Calculated properties

Compound; Symmetry; System; Method; Remark; Defect formation energy [eV]
CdIn4Sb4Se; Cm; neutral antimony-on-indium antisite defect (site 4 of 4), 30-site supercell, all Δμ = 0 relative to the elemental phases; DFT-HSE06; doubtful: it includes the strain energy of another functional's geometry; 1.9
Ag2IrF6; P-31m; neutral silver vacancy, 27-site supercell, all Δμ = 0 relative to the elemental phases; DFT-PBEsol; -; -0.3
MgCd2Hg2S5; Imm2; neutral cadmium vacancy (site 2 of 2), 30-site supercell, all Δμ = 0 relative to the elemental phases; DFT-r2SCAN; -; 4.4
Y3Zn2Al3; Cmcm; neutral aluminum-on-zinc antisite defect, 48-site supercell, all Δμ = 0 relative to the elemental phases; r²SCAN+SOC; doubtful: it includes the strain energy of another functional's geometry; -0.1
ordered Ga0.75Al0.25Se; P63mc; neutral aluminum vacancy, 48-site supercell, all Δμ = 0 relative to the elemental phases; r²SCAN+D3(BJ); -; 3.4
Y8Si5As; I-4; neutral arsenic-on-silicon antisite defect (site 1 of 2), 28-site supercell, all Δμ = 0 relative to the elemental phases; r²SCAN+rVV10; -; -1.5
ordered La3Sn0.5Ge0.5; P4/mmm; neutral germanium vacancy, 32-site supercell, all Δμ = 0 relative to the elemental phases; DFT-PBEsol; -; 3.3
Mg2GaBiO6; R3; neutral Bi vacancy, 40-atom cell, from the pure elements; DFT-HSE06; doubtful: it includes the strain energy of another functional's geometry; 9.5
Zn2SnSi2O8; C2/m; neutral zinc-on-silicon antisite defect, 26-site supercell, all Δμ = 0 relative to the elemental phases; DFT-PBEsol; doubtful; 5.9
Ti3ZnO; Cmcm; neutral oxygen vacancy, 30-site supercell, all Δμ = 0 relative to the elemental phases; MACE-MPA-0 (machine-learned potential); -; 5.9
ordered Sn0.5Ge0.5Se; Cm; neutral selenium vacancy (site 3 of 8), 48-site supercell, all Δμ = 0 relative to the elemental phases; DFT-HSE06; doubtful: it includes the strain energy of another functional's geometry; 2.4
RhAu2Bi4; C2/m; neutral rhodium-on-gold antisite defect (next to 2 Au and 6 Bi), 28-site supercell, all Δμ = 0 relative to the elemental phases; r²SCAN+SOC; doubtful: it includes the strain energy of another functional's geometry; 0.2